crystal	symmetry	functional	result
triclinic C<sub>24</sub>H<sub>16</sub>Br<sub>4</sub>Cu<sub>2</sub>FeN<sub>8</sub>	P-1	r²SCAN+rVV10	electron effective mass at 12° from the normal to the ab plane 3.2 mₑ; effective electron mass at 16° to the a direction 12 mₑ; electron effective mass at 12° from the normal to the ac plane 15 mₑ
C5H5BF3NO	P-1	r²SCAN+rVV10	effective electron mass at 8° to the a direction 1.8 mₑ; electron effective mass at 8° from the c axis 7.7 mₑ; electron effective mass at 7° from the normal to the ac plane 14 mₑ
C14H10ClN3S2	P21	r²SCAN+rVV10	a-axis electron effective mass 2.2 mₑ
Tl2Pb3US6	C2/m, monoclinic	r²SCAN+rVV10	electron effective mass m<sub>e</sub>* at 2° to [101] 2.4 mₑ; b-axis electron effective mass 3.0 mₑ; electron effective mass m<sub>e</sub>* at 4° to [10−1] 6.6 mₑ